Q: What does DFT-PBEsol give for Mo$_{2}$WN$_{3}$ [C2/m] (under biaxial strain of +2% in the (001) plane)?
A: The mean atomic volume is 10.1 Å³ per atom.

Task: estimate the DFT-r2SCAN result for TiMoN2 [P-3m1] (P-3m1 order with 62% unlike pairs) (remark: doubtful: it includes the strain energy of another functional's geometry).
Answer: energy relative to the Cc ordering 0.455 meV atom⁻¹